Computed values

r2SCAN meta-GGA gives an ordered alloy with C on 1 of 16 Ge sites in Ge (Fd-3m) (neutral Ge15C cell of symmetry F-43m, in shear on (111) along [11-2], other stresses relaxed) a separation of the neighboring germanium atoms pulled apart most when sheared to 0% strain of 2.493 Å, a separation of the neighboring germanium atoms pulled apart most when sheared to 1.4% strain of 2.497 Å, a separation of the neighboring germanium atoms pulled apart most when sheared to 3.5% strain of 2.502 Å, a separation of the neighboring germanium atoms pulled apart most when sheared to 7% strain of 2.512 Å, a separation of the neighboring germanium atoms pulled apart most when sheared to 10.5% strain of 2.525 Å and a separation of the neighboring germanium atoms pulled apart most when sheared to 14% strain of 2.541 Å.